Computed values

When a shorted capacitor of tetragonal (P4mm) PbTiO3 (001) between V(001) electrodes (17 cation planes thick, ending in PbO, bcc V strained to fit the film, abrupt single-domain model) is calculated with LDA on r2SCAN+rVV10 geometries (remark: not checked against measurements; the electrode is strained by up to 7.9%; carriers spilled into the film in r2SCAN+rVV10, so barriers and fields reflect a pinned band edge, not the interface), the normal component of the electric field within the film (negative if directed against the polarisation) is 0.1 MV/cm.